DFT results

crystal	space group	method	remark	enthalpy of formation [eV atom⁻¹]
Cd2SSe	P3m1	PBE+D3(BJ)	doubtful: it includes the strain energy of another functional's geometry	-0.60
monoclinic PtPd2NiSi4	Pm	PBEsol	-	-0.64